Computed values

- a bilayer of boron phosphide on MoSSe (S-Mo-Se from the bottom) midway between AbA Bc and AbA Ca stacking, sites lettered from the bottom, anions in capitals, strained to a common lattice: HSE06-D3(BJ) on r2SCAN+rVV10 geometries (remark: not checked against measurements; sensitive to the layer spacing, which this method didn't relax) stacking energy relative to AbA Bc 38.91 meV per unit cell